DFT results

When a sheet of CaThI6 (C2/m) (2 layers) is calculated with HISS+SOC, the ionization potential is 7.25 eV.
We ran rVV10 on the Zn_Ag defect in AgSe2O5 (P-1, No. 2) (1 of 4 replaced) and found that its lattice constant a is 5.359 Å, its lattice constant b is 6.797 Å, its lattice constant c is 7.716 Å, its mean distance from the doped site to its 4 nearest neighbours is 2.017 Å and its change in volume per atom is -2.385 %.
We ran PET-OMat-S (machine-learned potential) on the Sn_Ta defect in TaNb2Ge6 (C222, No. 21) (1 of 4 replaced) and found that its substitution energy is 3.58 eV.
When the (101) surface plane of AuCu (I4_1/amd, No. 141) (10.3-Å-thick slab) is calculated with DFT (LDA) (remark: doubtful: it includes the strain energy of another functional's geometry), the surface energy is 1.84 J/m2.
When ordered Mg0.4Cd0.6Se0.1S0.3Te0.6 (C2, No. 5) is calculated with DFT (r2SCAN), the formation energy is -0.83 eV/atom.
We ran hybrid DFT (HSE06) on the Ge_Ga defect (site 2 of 2) in ordered In0.4Ga0.6Sb (F222, No. 22) (1 of 9 replaced) and found that its calculated gap between filled and empty levels is 0.000 eV.
We ran DFT (r2SCAN) on the (110) surface plane of V3W6Cr2 (C2/m, No. 12) (4.2-Å-thick slab) and found that its work function is 4.62 eV.
We ran rMS-RPBEl on TaMoC2 (P-3m1, No. 164) and found that its density of states within about 0.4 eV of the Fermi level is 0.574 states/eV per atom.
We ran r2SCAN+SOC on Si substituting for C (next to 4 Ta and 2 W) in Ta5WC6 (C2/m) (1 in 18) and found that its density of states within about 0.4 eV of the Fermi level is 0.339 states/eV per atom.
When the (100) surface of Ta4MoC4 (I4/m) (13.8 Å film) is calculated with hybrid DFT (HSE06), the density of states within about 0.2 eV of the Fermi level is 0.295 states/eV per atom.
We ran rMS-RPBEl on WSi2C3 (I-4m2) (remark: doubtful: it includes the strain energy of another functional's geometry) and found that its formation energy is 0.29 eV/atom.
When As substituting for Se (site 6 of 6) in TiMo2Se6 (P3m1) (1 in 24) is calculated with r2SCAN+rVV10, the lattice constant a is 3.371 Å, the lattice constant c is 19.11 Å, the mean distance from the doped site to its 3 nearest neighbours is 2.529 Å and the change in volume per atom is -0.698 %.
When a sheet of ordered Hf0.5Ti0.5Te2 (P2/m, No. 10) (1-layer slab) is calculated with DFT (r2SCAN) (remark: doubtful), the density of states within about 0.2 eV of the Fermi level is 0.279 states/eV per atom.
We ran hybrid DFT (HSE06) on the Ga_Si defect (site 3 of 3) in Sr2Pd3ZnSi4 (C222, No. 21) (1 of 12 replaced) and found that its substitution energy is -0.09 eV.
When a (001) film of ZnInGa (about 12 Å thick (on the ordered crystal's own axes)) is calculated with DFT-PBEsol, the calculated band gap is 0.00 eV.
We ran DFT (r2SCAN) on the (100) surface of SiGe (C2) (7.9 Å film, hydrogen-capped) and found that its ionization potential is 5.20 eV.
We ran DFT (r2SCAN) on the (11-20) surface plane of SrHSBr (P6_3mc, No. 186) (7.0-Å-thick slab) and found that its distance between the film's outermost nuclei is 4.995 Å and its shortest distance between two atoms is 1.340 Å.
When the (100) surface plane of MoAl (P4/nmm, No. 129) (9.6-Å-thick slab) is calculated with r2SCAN+SOC, the surface energy is 2.71 J/m2.
When the In_Sn defect in Ruddlesden–Popper Ba3Sn2O7 (1 of 4 replaced) is calculated with DFT-PBEsol, the substitution energy is 2.36 eV.
We ran OFR2 on Hf2ZrCN2 (C2/m, No. 12) and found that its density of states within about 0.4 eV of the Fermi level is 0.260 states/eV per atom.
When the (100) surface plane of SrCrNiP2 (I-4m2, No. 119) (15.2-Å-thick slab) is calculated with DFT-PBEsol (remark: doubtful), the mean distance to the nearest neighbour is 2.393 Å, the distance between the film's outermost nuclei is 13.49 Å and the shortest distance between two atoms is 2.133 Å.
We ran r2SCAN+SOC on TaRh5Ga4 (P4/mmm, No. 123) and found that its density of states within about 0.4 eV of the Fermi level is 0.350 states/eV per atom.
We ran hybrid DFT (HSE06) on a neutral Os vacancy in ThOsSi3 (I4mm) (25-atom cell) and found that its density of states within about 0.4 eV of the Fermi level is 0.304 states/eV per atom.
When H4CuBO4Cl (P4/n, No. 85) is calculated with r2SCAN+D3(BJ), the largest spin moment on one atom is 0.750 μB.